Calculated properties

r2SCAN ΔSCF predicts that an O atom (neighbours Ga at 1.79 Å (which has 3 O), In at 2.14 Å (5 O), In at 2.25 Å (6 O); 1.99 Å from the defect) at an O vacancy (charge +2; the missing O was bonded to 1 In and 2 Ga; nearest metals Ga at 2.2 Å, In at 2.5 Å, Ga at 2.7 Å, Ga at 3.2 Å and In at 3.7 Å) in amorphous InGaZnO4 (cooled at 3 K/ps) (remark: not checked against measurements; a learned potential made the glass; includes a lasting rearrangement of the glass; without the cell's charged background, about 0.2 eV higher per unit of positive charge) has an EB(O 1s) − ⟨EB(O 1s, defect-free film)⟩ of 0.41 eV.